Calculated properties

Cs<sub>3</sub>BrI<sub>2</sub> (space group P4/mmm) by DFT (LDA) → calculated minimum vertical band gap 3.938 eV
InAlN<sub>2</sub> (space group P3m1) by optB86b-vdW → V/N 13 A^3/atom
Ni<sub>3</sub>Pt (space group Pm-3m), using the Ni<sub>3</sub>Fe cell parameters by DFT (r2SCAN) (remark: doubtful) → Poisson's ratio (Voigt–Reuss–Hill average) 0.328, v<sub>L</sub> (polycrystal) 6.096 km/s, speed of sound (shear waves, polycrystal) 3.085 km/s, θ<sub>D</sub>^el 465.0 K
InGa<sub>2</sub>AlS<sub>4</sub> (space group P3m1) by DFT (r2SCAN) → hole eff. mass (directional harmonic avg.) 0.624 m_e
rock-salt AgCl (space group Fm-3m) by DFT (PBE) → theoretical density 5.387 g/cm3, average nearest-neighbor distance 2.806 Å, length of lattice vector a 5.612 Å, mean distance d<sub>avg</sub> of the 6 nearest atoms from the Ag site 2.806 Å [measured: density 5.56 g/cm³ (cerargyrite, given as specific gravity), a = 5.549 Å (chlorargyrite, rock salt, 299 K, X-ray diffraction)]
CaFeCoAs2 (space group I-4m2, tetragonal) by DFT (PBEsol) → DOS near E<sub>F</sub> (about ±0.2 eV) 0.558 states/eV per atom
SnGeSi<sub>4</sub>N<sub>8</sub> (space group Pm), uniaxially strained by -1.5% along [001] by HSE06@PBE → calculated minimum vertical band gap 4.288 eV
PdNi<sub>2</sub> (space group P-3m1) by SevenNet-l3i5 (machine-learned potential) → lowest zone-centre optic mode frequency (negative when imaginary) 83.70 1/cm
MnP-type PdSi (space group Pnma) by DFT (r2SCAN) → DOS near E<sub>F</sub> (about ±0.2 eV) 0.233 states/eV per atom
K2CO3 (space group P63/mmc), +3% uniaxial strain along [0001], other dimensions held by DFT (PBE) → average nearest-neighbor distance 1.814 Å, shortest center-to-vertex distance in the K coordination polyhedron 2.742 Å, distance from K to its farthest first-shell neighbor 2.917 Å
WS<sub>3</sub> (space group Pm-3m) by PBE+D3(BJ) → theoretical density 4.626 g/cm3, average nearest-neighbor distance 2.325 Å, length of lattice vector a 4.650 Å, minimum pair distance r<sub>min</sub> around W sites 2.325 Å
WSSe, ultrathin sheet by revPBE (remark: doubtful) → electron affinity (EA) 3.3 eV